Q: What does PBEsol give for CuGaSeTe (Cc, #9) (remark: without LO-TO splitting)?
A: The top zone-centre optical mode is 239 cm⁻¹.

Q: What does r2SCAN give for Hg9Zn9P2S16 (Cm) (far pair) (remark: doubtful: the reference from which the result counts may be unsound)?
A: The defect–defect interaction energy (negative if attractive) is 0.089 eV.